First-principles data

[PBEsol] altaite (PbTe), (001)-oriented surface, 9.7 Å film: surface energy = 0.27 J/m2
[PBEsol+D3(BJ)] BiSb (R3m), (11-20) surface, 4.5 Å film: surface energy = 0.63 J/m2
[EAM (force field)] CoAg(11-20) surface (#166), 5.4 Å film: surface energy = 1.34 J/m2
[MACE-MPA-0+D3(BJ) (machine-learned potential)] NaSc2AgO4(010) surface (#12), 4.8 Å film: surface energy = 1.72 J/m2
[EAM (force field)] L12 AuAg3 (Pm-3m), (111) surface, 9.6 Å film: surface energy = 0.94 J/m2
[WC] SnSi2CGe2(100) surface (#119), 7.3 Å film (remark: doubtful: it includes the strain energy of another functional's geometry): surface energy = 0.49 J/m2
[PET-OMAD-S (machine-learned potential)] HgMg3S3Se (P3m1), (11-20) surface, 6.2 Å film: surface energy = 0.48 J/m2
[PET-OMat-S (machine-learned potential)] CaCo2As2(100) surface (#139), 4.0 Å film: surface energy = 0.86 J/m2
[r²SCAN] half-Heusler YPtSb(110) surface, 13.8 Å film: surface energy = 1.25 J/m2
[PET-OMat-S (machine-learned potential)] TaNbC2 (C2/m), (010) surface, 7.9 Å film: surface energy = 2.85 J/m2
[PBEsol+D3(BJ)] Ga2AlPAs2(010) surface (#8), 4.0 Å film (remark: doubtful: it includes the strain energy of another functional's geometry): surface energy = 0.88 J/m2
[PBEsol] MgTaNbO6(100) surface (#102), 7.2 Å film (remark: doubtful: it includes the strain energy of another functional's geometry): surface energy = 1.22 J/m2
[PBE] ordered Ge0.5SiSn0.5C(010) surface (#8), 3.5 Å film: surface energy = 0.74 J/m2
[LDA] orthorhombic ZnGeN2(100) surface, 8.1 Å film: surface energy = 1.97 J/m2
[PBEsol] Ni3Al4(001) surface (#12), 9.1 Å film (remark: doubtful: it includes the strain energy of another functional's geometry): surface energy = 1.62 J/m2
[PBEsol] CoNi2Cu2(110) surface (#139), 6.9 Å film: surface energy = 2.31 J/m2
[PET-OMat-S (machine-learned potential)] B20 CoSi(001) surface (#198), 4.4 Å film: surface energy = 1.91 J/m2
[PBEsol] ScInAlN3 (P3m1), (11-20) surface, 6.2 Å film: surface energy = 2.13 J/m2
[LDA] alpha-cristobalite SiO2(001) surface, 8.6 Å film: surface energy = 2.29 J/m2; vs expt.: SiO2 (phase not stated): mean surface energy = 0.3 J/m²
[revPBE] CdMnTe2(11-20) surface (#164), 8.3 Å film (remark: doubtful: it includes the strain energy of another functional's geometry): surface energy = -0.11 J/m2
[LDA] rhombohedral Sb(0001) surface (#166), 11.1 Å film (remark: doubtful: it includes the strain energy of another functional's geometry): surface energy = 0.34 J/m2
[LDA (VWN)] TiGeSi(001) surface (#15), 10.9 Å film (remark: doubtful: it includes the strain energy of another functional's geometry): surface energy = 2.08 J/m2
[PBE] MgO(100) surface (#136), 8.3 Å film: surface energy = 0.91 J/m2; vs expt.: MgO (NaCl structure, Fm-3m): surface energy = 1.2 J/m² ((100) face, cleavage)
[MACE-MPA-0 (machine-learned potential)] NaCrS2(11-20) surface (#164), 7.0 Å film: surface energy = 0.67 J/m2